Relaxed structures from a DFT study of interstitial Ni at the C core of the Frank partial of vacancy type in SiC (P63mc)

They can include metastable forms and reference structures, such as a clean host or a free molecule. Learned potentials proposed many of the starting structures, and made any amorphous part.

The defect in the dipole's cell (C360NiSi360), relaxed in r2SCAN:
721
Lattice="15.9459 -19.0004 0.0069 16.0182 19.0004 0.1043 0 0 12.3107" pbc="T T T"
Si 17.694 -13.535 0.037
C 17.711 -11.619 0.043
Si 15.938 -10.964 0.027
C 15.942 -9.072 0.032
Si 15.996 -5.932 0.045
Si 12.588 -3.372 0.04
Si 3.537 0.333 0.024
C 3.558 2.269 0.033
Si 21.26 -10.857 0.066
C 21.258 -8.975 0.061
Si 19.478 -8.42 0.052
Si 24.805 -8.034 0.065
C 19.491 -6.536 0.06
Si 21.246 -5.856 0.068
C 16.051 -4.062 0.063
C 21.264 -3.993 0.081
Si 17.811 -3.436 0.08
C 17.888 -1.564 0.11
C 12.742 -1.542 0.081
Si 11.041 -0.922 0.088
Si 16.148 -0.94 0.099
Si 21.367 -0.912 0.13
C 11.026 0.877 0.101
C 16.119 0.926 0.125
Si 9.211 0.973 0.123
Si 14.378 1.539 0.11
C 8.951 2.833 0.082
Si 5.359 2.974 0.08
C 14.281 3.4 0.099
C 19.486 3.419 0.126
Si 10.713 3.729 0.089
Si 21.242 3.986 0.13
Si 16.023 4.052 0.107
C 5.353 4.925 0.068
C 10.674 5.591 0.082
Si 7.102 5.763 0.076
C 21.268 5.844 0.1
C 16.002 5.925 0.096
Si 12.449 6.367 0.087
Si 17.765 6.569 0.099
C 7.122 7.668 0.067
C 12.466 8.247 0.079
C 17.767 8.461 0.087
Si 10.66 8.682 0.074
Si 15.992 9.077 0.083
C 10.668 10.563 0.063
Si 19.54 1.55 0.182
C 21.275 0.916 0.275
C 8.092 -3.489 1.39
C 25.258 0.46 1.353
C 16.76 -16.742 1.54
C 13.224 -14.042 1.528
Si 15.02 -13.485 1.549
C 9.729 -11.118 1.524
Si 13.285 -10.833 1.546
C 7.95 -8.423 1.509
Si 11.528 -8.177 1.534
C 11.551 -6.302 1.536
C 6.19 -5.697 1.5
Si 8.023 -5.322 1.463
Si 9.877 -3.102 1.536
C 2.637 -2.889 1.5
Si 4.475 -2.283 1.501
Si 24.235 -1.104 1.536
Si 0.758 0.332 1.511
Si 27.18 0.528 1.501
C 18.598 -14.174 1.578
Si 20.38 -13.47 1.6
C 15.04 -11.569 1.562
C 20.391 -11.552 1.6
Si 18.599 -10.974 1.585
C 18.602 -9.08 1.587
C 13.278 -8.945 1.551
C 23.93 -8.739 1.603
Si 16.834 -8.451 1.575
Si 22.125 -8.29 1.601
C 16.857 -6.564 1.584
C 22.128 -6.426 1.605
Si 13.362 -5.853 1.563
Si 18.621 -5.93 1.599
Si 23.875 -5.704 1.599
C 18.661 -4.06 1.616
C 13.433 -4.004 1.583
C 23.853 -3.885 1.594
Si 15.208 -3.427 1.604
Si 20.409 -3.4 1.625
Si 25.506 -2.974 1.594
C 29.113 -2.935 1.585
C 15.304 -1.561 1.634
C 10.048 -1.26 1.622
Si 13.577 -0.935 1.628
C 4.421 -0.326 1.584
C 30.874 -0.304 1.59
C 8.805 -0.239 1.643
C 13.55 0.911 1.647
Si 11.797 1.475 1.649
C 6.297 2.362 1.626
C 27.356 2.516 1.585
Si 2.635 2.903 1.564
Si 29.175 3.024 1.612
Si 8.01 3.296 1.631
C 11.656 3.296 1.63
C 16.889 3.435 1.647
Si 23.869 3.793 1.578
Si 13.394 3.976 1.634
C 8.018 5.213 1.614
C 23.926 5.636 1.593
C 13.36 5.829 1.627
C 18.634 5.928 1.641
Si 25.747 5.99 1.613
Si 9.766 6.091 1.62
Si 15.118 6.531 1.632
Si 20.409 6.503 1.636
C 9.795 7.977 1.612
Si 7.982 8.384 1.604
C 15.121 8.418 1.623
C 20.415 8.383 1.624
Si 23.99 8.699 1.615
Si 13.328 8.938 1.617
Si 18.657 9.078 1.623
C 13.323 10.838 1.606
C 18.649 10.978 1.615
Si 11.516 11.299 1.6
Si 22.209 11.398 1.613
Si 16.867 11.636 1.61
C 11.503 13.214 1.592
C 16.854 13.559 1.601
Si 13.225 14.088 1.591
Si 18.656 14.184 1.604
Si 14.973 16.756 1.589
C 20.503 -1.541 1.66
C 7.447 -0.91 1.71
Si 18.745 -0.937 1.654
C 18.697 0.927 1.706
Si 16.96 1.559 1.666
C 22.084 3.356 1.674
Si 18.635 4.053 1.659
Si 22.165 1.512 1.855
Si 6.153 0.388 2.043
Si 7.26 -2.582 2.78
Si 24.474 1.271 2.836
C 14.025 -16.691 3.047
Si 8.863 -7.896 3.047
C 8.871 -6.019 3.026
Si 5.343 -4.946 3.034
C 5.388 -2.983 3.015
Si 15.853 -16.089 3.075
C 15.899 -14.164 3.09
Si 17.694 -13.535 3.111
Si 12.374 -13.306 3.067
C 17.711 -11.619 3.119
C 12.383 -11.396 3.081
Si 15.938 -10.964 3.104
Si 21.259 -10.858 3.138
Si 10.638 -10.591 3.066
C 15.943 -9.072 3.11
C 21.258 -8.976 3.136
C 10.614 -8.709 3.069
Si 14.187 -8.376 3.095
Si 19.477 -8.419 3.129
Si 24.805 -8.034 3.141
C 14.217 -6.501 3.103
C 19.491 -6.535 3.138
C 24.808 -6.164 3.138
Si 15.997 -5.932 3.123
Si 21.246 -5.856 3.145
Si 10.691 -5.617 3.072
Si 26.53 -5.266 3.137
C 16.054 -4.063 3.142
C 10.762 -3.757 3.088
Si 12.587 -3.367 3.122
Si 23.001 -3.312 3.131
C 26.5 -3.338 3.132
Si 28.162 -2.334 3.118
C 23.163 -1.417 3.104
C 1.661 -0.315 3.061
C 28.052 -0.273 3.067
Si 3.472 0.32 3.1
Si 29.945 0.356 3.12
C 3.549 2.268 3.111
C 24.688 3.087 3.098
Si 26.535 3.317 3.13
C 5.35 4.935 3.138
Si 7.103 5.765 3.146
Si 23.067 6.317 3.142
C 7.122 7.669 3.141
Si 10.659 8.681 3.149
C 10.667 10.563 3.14
C 15.979 10.981 3.149
Si 14.181 11.552 3.143
C 14.155 13.493 3.132
C 19.549 13.514 3.145
Si 15.938 14.189 3.137
C 15.904 16.118 3.132
Si 17.726 16.756 3.142
C 21.264 -3.992 3.158
Si 17.813 -3.437 3.158
C 17.894 -1.565 3.187
C 12.737 -1.538 3.166
Si 11.029 -0.916 3.163
Si 16.157 -0.94 3.175
Si 21.366 -0.912 3.207
Si 9.158 0.919 3.224
C 11.002 0.879 3.194
C 16.131 0.926 3.196
Si 14.395 1.541 3.176
C 8.95 2.815 3.172
Si 5.353 3 3.151
C 14.286 3.401 3.172
C 19.485 3.419 3.203
Si 10.709 3.722 3.167
Si 21.241 3.985 3.208
Si 16.026 4.053 3.182
C 26.594 5.236 3.152
C 10.673 5.588 3.16
C 21.268 5.843 3.177
C 16.004 5.926 3.173
Si 12.448 6.366 3.164
Si 17.766 6.57 3.176
C 12.466 8.246 3.157
C 23.072 8.186 3.152
C 17.767 8.462 3.164
Si 21.321 8.947 3.16
Si 15.992 9.078 3.159
C 21.309 10.836 3.155
Si 19.549 11.59 3.152
Si 19.537 1.55 3.259
C 21.273 0.916 3.352
C 8.051 -3.378 4.445
C 25.258 0.46 4.431
Si 8.006 -5.27 4.53
Si 6.153 0.42 4.491
C 16.755 -16.74 4.618
C 13.224 -14.041 4.606
Si 15.02 -13.484 4.626
C 15.04 -11.568 4.639
C 9.728 -11.116 4.602
Si 13.285 -10.831 4.624
C 13.277 -8.943 4.629
C 7.949 -8.416 4.585
Si 11.526 -8.173 4.611
C 11.549 -6.296 4.614
Si 13.362 -5.851 4.641
C 6.187 -5.684 4.577
Si 9.867 -3.062 4.612
C 2.641 -2.892 4.572
Si 4.476 -2.287 4.573
Si 24.235 -1.104 4.613
C 4.388 -0.331 4.645
Si 0.751 0.333 4.596
Si 27.18 0.528 4.579
Si 2.627 2.909 4.639
C 18.596 -14.168 4.653
Si 20.374 -13.454 4.672
C 20.389 -11.542 4.672
Si 18.597 -10.97 4.66
C 18.6 -9.077 4.664
C 23.93 -8.736 4.679
Si 16.833 -8.449 4.653
Si 22.124 -8.29 4.677
C 16.857 -6.563 4.663
C 22.127 -6.425 4.683
Si 18.621 -5.93 4.677
Si 23.875 -5.704 4.676
C 18.662 -4.059 4.694
C 13.433 -4.003 4.662
C 23.853 -3.885 4.672
Si 15.21 -3.427 4.682
Si 20.409 -3.4 4.703
Si 25.506 -2.974 4.672
C 29.113 -2.935 4.663
C 15.315 -1.562 4.709
C 20.503 -1.541 4.739
C 10.042 -1.226 4.726
Si 13.594 -0.932 4.698
Si 18.745 -0.937 4.733
C 30.87 -0.304 4.671
C 13.585 0.913 4.709
Si 11.85 1.493 4.697
Si 16.958 1.559 4.745
C 6.281 2.41 4.721
C 27.356 2.516 4.663
Si 29.175 3.025 4.69
Si 8.009 3.324 4.695
C 11.67 3.309 4.702
C 16.888 3.435 4.725
Si 23.869 3.793 4.655
Si 13.405 3.984 4.709
Si 18.635 4.053 4.737
C 8.014 5.23 4.689
C 23.926 5.636 4.671
C 13.365 5.835 4.705
C 18.634 5.928 4.718
Si 25.747 5.991 4.691
Si 9.767 6.099 4.694
Si 15.121 6.534 4.709
Si 20.409 6.503 4.713
C 9.795 7.982 4.689
Si 7.981 8.388 4.679
C 15.122 8.42 4.7
C 20.415 8.384 4.701
Si 23.99 8.702 4.692
Si 13.33 8.94 4.693
Si 18.656 9.077 4.701
C 13.324 10.84 4.683
C 18.648 10.978 4.692
Si 11.516 11.3 4.677
Si 22.211 11.403 4.691
Si 16.866 11.636 4.687
C 11.503 13.214 4.67
C 16.853 13.559 4.678
Si 13.225 14.088 4.668
Si 18.654 14.181 4.681
Si 14.973 16.756 4.669
C 18.695 0.927 4.785
C 22.084 3.356 4.752
C 8.839 -0.16 4.882
Si 22.165 1.512 4.932
C 7.474 -0.651 5.59
Si 7.232 -2.603 5.942
Si 24.473 1.271 5.914
C 14.025 -16.691 6.125
Si 12.374 -13.304 6.144
Si 10.636 -10.587 6.143
C 10.61 -8.702 6.145
Si 8.858 -7.881 6.119
C 8.86 -5.992 6.093
Si 10.686 -5.607 6.145
Si 5.334 -4.952 6.118
C 5.378 -2.988 6.101
C 1.68 -0.306 6.138
C 28.051 -0.273 6.145
Si 15.851 -16.087 6.153
C 15.9 -14.163 6.168
Si 17.694 -13.531 6.189
C 17.712 -11.616 6.197
C 12.382 -11.394 6.159
Si 15.938 -10.963 6.182
Si 21.257 -10.852 6.214
C 15.942 -9.07 6.187
C 21.256 -8.972 6.214
Si 14.186 -8.374 6.173
Si 19.476 -8.417 6.207
Si 24.804 -8.032 6.219
C 14.215 -6.499 6.181
C 19.491 -6.534 6.216
C 24.808 -6.163 6.215
Si 15.996 -5.931 6.201
Si 21.245 -5.856 6.223
Si 26.53 -5.266 6.215
C 16.053 -4.062 6.221
C 21.264 -3.992 6.236
C 10.75 -3.745 6.157
Si 12.586 -3.362 6.196
Si 17.812 -3.436 6.236
Si 23.001 -3.312 6.209
C 26.5 -3.338 6.21
Si 28.162 -2.334 6.196
C 12.766 -1.536 6.238
C 23.163 -1.417 6.182
Si 11.08 -0.892 6.221
Si 3.509 0.34 6.168
Si 29.942 0.356 6.199
Si 9.361 1.101 6.241
C 3.546 2.284 6.181
C 8.978 2.894 6.244
Si 5.332 3.039 6.213
C 24.688 3.087 6.176
Si 26.535 3.318 6.208
Si 10.739 3.757 6.244
C 5.339 4.966 6.207
C 26.594 5.237 6.229
C 10.684 5.608 6.237
Si 7.096 5.783 6.219
Si 23.068 6.318 6.22
Si 12.456 6.376 6.241
C 7.12 7.681 6.217
C 23.072 8.188 6.228
C 12.468 8.253 6.234
C 17.767 8.462 6.241
Si 10.661 8.685 6.226
Si 21.32 8.948 6.236
Si 15.993 9.079 6.237
C 10.667 10.565 6.217
C 21.309 10.837 6.23
C 15.98 10.983 6.227
Si 14.181 11.553 6.22
Si 19.547 11.587 6.23
C 14.156 13.495 6.21
C 19.544 13.512 6.222
Si 15.94 14.192 6.215
C 15.912 16.122 6.21
Si 17.739 16.764 6.222
C 17.893 -1.564 6.267
Si 16.155 -0.94 6.256
Si 21.367 -0.912 6.285
C 11.135 0.908 6.255
C 16.128 0.926 6.279
Si 14.392 1.542 6.261
Si 19.537 1.55 6.337
C 14.285 3.403 6.253
C 19.484 3.419 6.281
Si 21.241 3.986 6.285
Si 16.026 4.053 6.261
C 21.268 5.844 6.255
C 16.004 5.926 6.251
Si 17.766 6.569 6.253
C 21.273 0.916 6.43
C 7.527 -0.205 7.087
C 25.258 0.461 7.509
Si 8 -5.278 7.622
C 8.034 -3.391 7.557
C 16.756 -16.738 7.695
C 18.597 -14.165 7.732
C 13.225 -14.041 7.684
Si 15.021 -13.483 7.705
C 15.04 -11.567 7.717
C 9.728 -11.115 7.679
Si 18.597 -10.967 7.74
Si 13.284 -10.831 7.701
C 18.6 -9.075 7.742
C 13.275 -8.942 7.706
C 7.95 -8.411 7.659
Si 16.833 -8.449 7.731
Si 11.524 -8.17 7.687
C 16.857 -6.563 7.74
C 11.544 -6.293 7.687
Si 13.358 -5.849 7.717
C 6.18 -5.692 7.657
C 13.428 -4 7.738
C 23.853 -3.885 7.75
Si 9.849 -3.053 7.677
Si 25.506 -2.974 7.75
C 2.657 -2.878 7.654
C 29.115 -2.934 7.74
Si 4.509 -2.277 7.666
C 10.036 -1.203 7.726
Si 24.235 -1.104 7.691
C 4.438 -0.282 7.702
C 30.872 -0.303 7.747
C 8.907 -0.076 7.713
Si 0.754 0.335 7.667
Si 27.18 0.528 7.657
C 27.356 2.516 7.741
Si 2.627 2.914 7.715
Si 23.869 3.793 7.733
C 23.926 5.636 7.748
C 11.504 13.215 7.747
Si 13.226 14.089 7.746
Si 14.976 16.757 7.745
Si 20.372 -13.445 7.752
C 20.389 -11.536 7.754
C 23.929 -8.734 7.758
Si 22.123 -8.289 7.756
C 22.127 -6.425 7.761
Si 18.62 -5.929 7.755
Si 23.875 -5.704 7.754
C 18.662 -4.059 7.772
Si 15.207 -3.426 7.76
Si 20.409 -3.4 7.781
C 15.311 -1.561 7.793
C 20.503 -1.541 7.817
Si 13.589 -0.93 7.786
Si 18.745 -0.936 7.812
C 13.586 0.915 7.811
Si 11.854 1.498 7.811
Si 16.959 1.56 7.826
C 6.242 2.532 7.769
Si 29.175 3.025 7.768
C 11.672 3.314 7.791
Si 8.004 3.368 7.771
C 16.888 3.436 7.805
C 22.084 3.356 7.83
Si 13.408 3.986 7.792
Si 18.635 4.053 7.815
C 8.011 5.257 7.765
C 13.366 5.837 7.783
C 18.634 5.929 7.796
Si 25.747 5.992 7.768
Si 9.769 6.111 7.772
Si 15.123 6.535 7.787
Si 20.409 6.503 7.791
C 9.795 7.99 7.767
Si 7.98 8.392 7.758
C 15.123 8.421 7.778
C 20.415 8.384 7.777
Si 23.991 8.705 7.768
Si 13.331 8.942 7.772
Si 18.656 9.076 7.778
C 13.324 10.841 7.761
C 18.646 10.974 7.768
Si 11.517 11.301 7.756
Si 22.208 11.4 7.769
Si 16.867 11.637 7.765
C 16.855 13.563 7.756
Si 18.658 14.185 7.762
C 18.696 0.927 7.863
Si 6.118 0.636 7.967
Si 22.164 1.512 8.01
Si 24.473 1.271 8.992
C 14.027 -16.691 9.204
Si 15.854 -16.088 9.232
C 15.901 -14.163 9.246
Si 12.374 -13.305 9.222
C 12.383 -11.395 9.236
Si 10.636 -10.588 9.22
C 10.61 -8.704 9.221
Si 14.186 -8.375 9.249
Si 8.858 -7.885 9.199
C 8.858 -6 9.179
Si 10.681 -5.608 9.218
Si 5.321 -4.973 9.201
C 10.742 -3.742 9.227
C 5.359 -3.037 9.198
Si 7.243 -2.72 9.178
Ni 7.602 -0.521 9.159
C 1.675 -0.308 9.209
C 28.053 -0.273 9.223
Si 3.487 0.339 9.241
Si 17.696 -13.532 9.27
C 17.713 -11.617 9.276
Si 15.938 -10.963 9.26
Si 21.257 -10.853 9.298
C 15.942 -9.071 9.265
C 21.256 -8.973 9.294
Si 19.476 -8.418 9.285
Si 24.804 -8.033 9.298
C 14.215 -6.5 9.256
C 19.491 -6.534 9.294
C 24.808 -6.163 9.293
Si 15.996 -5.932 9.278
Si 21.245 -5.856 9.301
Si 26.53 -5.266 9.293
C 16.053 -4.063 9.297
C 21.264 -3.992 9.314
Si 12.575 -3.361 9.272
Si 17.812 -3.436 9.314
Si 23.001 -3.312 9.287
C 26.5 -3.338 9.287
Si 28.163 -2.334 9.273
C 17.893 -1.564 9.345
C 12.722 -1.53 9.312
C 23.163 -1.417 9.26
Si 11.015 -0.905 9.311
Si 16.156 -0.939 9.335
Si 29.947 0.356 9.277
C 11.026 0.89 9.339
Si 9.223 1.073 9.292
Si 14.397 1.543 9.349
C 3.546 2.289 9.262
C 8.961 2.896 9.309
Si 5.325 3.077 9.307
C 24.688 3.088 9.253
Si 26.535 3.318 9.285
C 14.287 3.403 9.334
Si 10.727 3.756 9.322
Si 16.027 4.054 9.341
C 5.338 4.982 9.301
C 26.594 5.237 9.306
C 10.679 5.609 9.314
Si 7.099 5.786 9.307
C 21.268 5.844 9.332
C 16.004 5.927 9.33
Si 23.068 6.318 9.296
Si 12.454 6.375 9.32
Si 17.766 6.57 9.332
C 7.122 7.682 9.3
C 23.072 8.187 9.303
C 12.467 8.252 9.312
C 17.768 8.462 9.32
Si 10.66 8.686 9.306
Si 21.32 8.946 9.314
Si 15.993 9.079 9.316
C 10.667 10.566 9.296
C 21.307 10.834 9.308
C 15.98 10.983 9.306
Si 14.181 11.553 9.299
Si 19.542 11.581 9.308
C 14.157 13.495 9.288
C 19.533 13.497 9.301
Si 15.941 14.192 9.294
C 15.912 16.122 9.286
Si 17.739 16.761 9.299
Si 21.367 -0.912 9.363
C 16.131 0.926 9.362
Si 19.537 1.55 9.416
C 19.484 3.419 9.359
Si 21.241 3.986 9.363
C 21.273 0.916 9.508
Si 6.135 0.488 10.594
C 25.259 0.46 10.586
C 7.949 -8.421 10.737
C 6.18 -5.703 10.739
Si 8.007 -5.308 10.734
C 8.054 -3.464 10.725
C 2.644 -2.887 10.733
Si 4.489 -2.291 10.741
Si 27.181 0.528 10.735
C 16.76 -16.74 10.775
C 18.598 -14.169 10.815
C 13.225 -14.041 10.761
Si 15.021 -13.484 10.783
Si 20.376 -13.454 10.848
C 15.04 -11.568 10.794
C 20.39 -11.542 10.84
C 9.729 -11.117 10.756
Si 18.598 -10.97 10.821
Si 13.285 -10.832 10.779
C 18.6 -9.077 10.82
C 13.277 -8.944 10.783
C 23.93 -8.736 10.837
Si 16.833 -8.449 10.809
Si 22.124 -8.29 10.834
Si 11.526 -8.174 10.763
C 16.857 -6.564 10.818
C 22.127 -6.425 10.839
C 11.547 -6.297 10.76
Si 13.359 -5.851 10.792
Si 18.62 -5.93 10.833
Si 23.875 -5.704 10.832
C 18.661 -4.059 10.85
C 13.429 -4.002 10.809
C 23.853 -3.885 10.827
Si 15.206 -3.426 10.834
Si 9.854 -3.105 10.782
Si 25.506 -2.974 10.827
C 29.115 -2.934 10.817
Si 24.235 -1.104 10.769
C 4.41 -0.313 10.772
C 30.879 -0.303 10.826
Si 0.765 0.334 10.752
C 6.272 2.434 10.839
C 27.356 2.516 10.818
Si 2.632 2.908 10.802
Si 29.176 3.025 10.845
Si 23.869 3.793 10.81
C 8.014 5.233 10.847
C 23.926 5.636 10.825
Si 25.747 5.991 10.845
C 9.795 7.984 10.846
Si 7.981 8.389 10.84
Si 23.99 8.7 10.844
C 13.324 10.84 10.839
Si 11.517 11.3 10.834
Si 22.206 11.395 10.85
Si 16.866 11.636 10.844
C 11.504 13.215 10.825
C 16.853 13.56 10.836
Si 13.226 14.088 10.824
Si 18.656 14.182 10.841
Si 14.976 16.757 10.823
Si 20.409 -3.4 10.859
C 15.302 -1.561 10.863
C 20.503 -1.541 10.895
C 10.028 -1.263 10.867
Si 13.575 -0.933 10.856
Si 18.745 -0.936 10.89
C 8.811 -0.271 10.917
C 13.559 0.913 10.876
C 18.696 0.927 10.943
Si 11.814 1.485 10.879
Si 16.959 1.56 10.906
Si 8.006 3.33 10.856
C 11.661 3.304 10.863
C 16.888 3.435 10.883
C 22.084 3.356 10.907
Si 13.399 3.981 10.869
Si 18.635 4.053 10.894
C 13.362 5.833 10.861
C 18.634 5.928 10.874
Si 9.767 6.101 10.854
Si 15.12 6.533 10.865
Si 20.409 6.503 10.869
C 15.122 8.42 10.856
C 20.415 8.383 10.856
Si 13.33 8.94 10.851
Si 18.656 9.076 10.858
C 18.647 10.975 10.851
C 7.433 -0.759 11.146
Si 22.166 1.512 11.087
Si 24.474 1.271 12.069
Si 7.248 -2.435 12.229
C 14.026 -16.691 12.281
Si 15.854 -16.089 12.31
C 15.9 -14.164 12.324
Si 12.375 -13.306 12.299
C 12.384 -11.398 12.314
Si 10.639 -10.593 12.298
C 10.618 -8.713 12.3
Si 14.186 -8.375 12.327
Si 8.865 -7.91 12.278
C 14.215 -6.5 12.334
C 8.878 -6.045 12.259
Si 10.692 -5.628 12.302
Si 5.351 -4.932 12.275
C 10.767 -3.772 12.314
C 5.385 -2.968 12.273
C 23.164 -1.417 12.337
C 1.697 -0.311 12.294
C 28.053 -0.273 12.3
C 24.688 3.087 12.331
C 24.809 -6.164 12.371
Si 26.53 -5.266 12.37
Si 23.001 -3.312 12.364
C 26.5 -3.338 12.365
Si 28.163 -2.334 12.35
Si 29.946 0.356 12.353
Si 26.535 3.317 12.363
C 26.594 5.236 12.384
Si 23.068 6.317 12.375
C 23.073 8.186 12.383
Si 21.32 8.945 12.393
C 21.308 10.831 12.388
C 15.979 10.981 12.384
Si 14.181 11.552 12.377
Si 19.551 11.592 12.386
C 14.156 13.494 12.366
C 19.553 13.518 12.38
Si 15.939 14.191 12.372
C 15.908 16.121 12.365
Si 17.735 16.76 12.377
